Meep, on r2SCAN+U with the gap of HSE06 gives titanium vanadium oxide (Ti2VO5) in C2/c an extinction ratio of the wire-grid polariser at a wavelength of 193 nm of 54.0 dB and a 193 nm transmittance as a wire-grid polarizer of 28 %.